First-principles data

crystal, symmetry, method, result
RbMn4O8, C2/m, Boltzmann equation in the hybrid HSE06, "fractional contribution of the wave-like channel to κ_ph at room temperature (BTE, HSE06 force constants) 3.93 %; average frequency-normalised phonon broadening at room temperature at the HSE06 level 1.4 %"
trigonal IrNi₃Te₆Tl₂, P-3m1, r2SCAN+rVV10, heat of formation -0.25 eV per atom